First-principles data

compound	symmetry	system	functional	remark	result
Ba2ZnAsSb	P21/m	(010) surface, 11.5 Å film	HSE	-	theoretical E_g 1.2 eV
Cu₃CoSc₄ (110)	P4/mmm, #123	slab thickness = 11.2 Å	GGA-PBEsol	-	surface energy per unit area 1.5 J m-2
CdK₄Br₆	R3̄c, #167	-	HSE	-	theoretical max. energy gap near E_F 4.483 eV; theoretical energy of the lowest unoccupied state relative to the highest occupied state 4.483 eV
AlTa₂ZrC₄	P1, #1	-	GGA-PBEsol	-	DOS near E_F (about ±0.4 eV) 0.194 states/eV per atom
ordered Cd₀.₅Hg₀.₅Se	I4̄2d, #122	neutral Cd interstitial, 32 atoms per supercell, pure elements as reference	optB86b-vdW	doubtful: it includes the strain energy of another functional's geometry	E_f 0.9 eV
CaO	-	substitutional Br on the O site, substituted fraction x = 1/16	r²SCAN+D3(BJ)-ATM	-	substitutional energy 6.1 eV
V₂KBr₆	P3̄1m, #162	-	SevenNet-0 (machine-learned potential)	-	single-crystal elastic constant C44 4.78 GPa; maximum zone-centre vibrational frequency of the computational cell 229.9 cm-1; ν (Hill average) 0.336; v_L (polycrystal) 2.554 km s⁻¹; speed of sound (shear waves, polycrystal) 1.268 km s⁻¹; elastic Debye temperature θ_D 132.7 K
Cu₃Ba₂O₄Br₂	Fmmm, #69	substitutional Sb on the Cu site (site 1 of 2), substituted fraction x = 1/9	vdW-DF-C09	doubtful: it includes the strain energy of another functional's geometry	substitutional energy -1.7 eV
CrMo (010)	Cmmm, #65	slab thickness = 12.8 Å	optB86b-vdW	-	DOS near E_F (about ±0.2 eV) 0.842 states/eV per atom
β-Mn-type Al₂Mo₃C (001)	-	slab thickness = 6.8 Å	HSE	doubtful: it includes the strain energy of another functional's geometry	surface energy per unit area 2.6 J m-2
SrScPO	Pmc21	neutral Sr vacancy, 32-atom cell	GGA-PBEsol	-	theoretical max. energy gap near E_F 1.421 eV; theoretical energy of the lowest unoccupied state relative to the highest occupied state 0.000 eV
ordered W₀.₇₅Mo₀.₂₅	I4/mmm, #139	neutral vacant W site (site 3 of 3), simulation box of 32 atoms	r²SCAN	-	DOS near E_F (about ±0.4 eV) 0.495 states/eV per atom